{"formula": "gaseous Cr(OH)2", "case": "name: dihydroxochromium", "xc": "ωB97M-V//ωB97X-D3(BJ)", "Cr 3d character of the added electron's orbital in the geometry-optimised anion [%]": 75, "O 2p character of the added electron's orbital in the geometry-optimised anion [%]": 20, "excess-electron MO fraction outside the free atoms' occupied AO shells (optimized anion) [%]": 5, "root-mean-square radius of the excess electron's orbital at the optimized anion geometry [angstrom]": 1.2}
{"formula": "gaseous CrOBr", "case": "name: bromooxochromium", "xc": "ωB97M-V//ωB97X-D3(BJ)", "Cr 3d character of the added electron's orbital in the geometry-optimised anion [%]": 44, "O 2p character of the added electron's orbital in the geometry-optimised anion [%]": 42, "excess-electron MO fraction outside the free atoms' occupied AO shells (optimized anion) [%]": 10, "root-mean-square radius of the excess electron's orbital at the optimized anion geometry [angstrom]": 1.5}
{"formula": "gaseous CrI2", "case": "name: chromium diiodide", "xc": "ωB97M-V//ωB97X-D3(BJ)", "Cr 3d character of the added electron's orbital in the geometry-optimised anion [%]": 69, "Cr 4s character of the added electron's orbital in the geometry-optimised anion [%]": 27, "root-mean-square radius of the excess electron's orbital at the optimized anion geometry [angstrom]": 1.4}
{"formula": "gaseous CrO2H(OiPr)", "case": "name: hydrido(isopropoxo)dioxochromium", "xc": "ωB97M-V//ωB97X-D3(BJ)", "Cr 3d character of the added electron's orbital in the geometry-optimised anion [%]": 65, "O 2p character of the added electron's orbital in the geometry-optimised anion [%]": 27, "excess-electron MO fraction outside the free atoms' occupied AO shells (optimized anion) [%]": 6, "root-mean-square radius of the excess electron's orbital at the optimized anion geometry [angstrom]": 1.2}